DFT results

According to r²SCAN, Se on Si's site next to interstitial O in diamond cubic Si (Fd-3m) (charge +1, Cs symmetry, local vibrational mode: the 2nd highest of 2, mostly of atoms other than the defect's O) has a fractional contribution to the mode kinetic energy from a Si neighbour 1.64 Å away from the O of the defect of 0.46, a fractional contribution to the mode kinetic energy from a Si neighbour 1.60 Å away from the O of the defect of 0.43 and a proportion of the vibrational mode's kinetic energy localised on the oxygen of the defect of 0.09.